First-principles data

At the r2SCAN+rVV10 level, C3H7NO4 (Pna2_1) shows an effective mass of electrons of 4.50 m_0.
At the r2SCAN+U+rVV10 level, TlCaMnCl6 (P-3) shows an effective mass of electrons of 4.60 m_0.
According to r2SCAN+rVV10, PbBi2Po2S2 (R-3m) has an effective mass of electrons of 0.09 m_0.
At the r2SCAN level, Cs2NaIrF6 (Fm-3m) shows an effective mass of electrons of 2.00 m_0.
According to r2SCAN+rVV10, AuInTe2 (Pccm) has an effective mass of electrons of 0.26 m_0.
At the r2SCAN level, CsWAsO6 (Ima2) shows an effective mass of electrons of 1.40 m_0.
At the r2SCAN+rVV10 level, K3HBr2 (P-3m1) shows an effective mass of electrons of 0.44 m_0.
According to r2SCAN, Li3CeSc2Se6 (C2/m) has an effective mass of electrons of 0.73 m_0.
At the r2SCAN+rVV10 level, C3H5CdCl3N2 (C2/c) shows an effective mass of electrons of 5.50 m_0.
According to r2SCAN, Ba5Ge2N6 (C2/c) has an effective mass of electrons of 0.41 m_0.
According to r2SCAN+rVV10, RbAg3GeS4 (P2_1/m) has an effective mass of electrons of 0.32 m_0.
According to r2SCAN+U, Cs3WF6 (P4/mnc) has an effective mass of electrons of 0.47 m_0.
According to r2SCAN, imiterite (Ag2HgS2) (P2_1/c) has an effective mass of electrons of 0.19 m_0.
According to r2SCAN+rVV10, CsNaNbBr6 (P-31c) has an effective mass of electrons of 3.90 m_0.
According to r2SCAN+U, CaFeTaO5 (C2/c) has an effective mass of electrons of 6.50 m_0.
At the r2SCAN+rVV10 level, Cs3Pr2PmSe6 (C2/m) shows an effective mass of electrons of 0.49 m_0.